According to r2SCAN+rVV10 with HSE06 band edges, Im-3m Nb(110) on P31c Si3N4(10-10) (remark: this method failed a lab check: a barrier's change between two metals on one substrate) has an electron barrier of 3.66 eV and a hole barrier of 2.48 eV.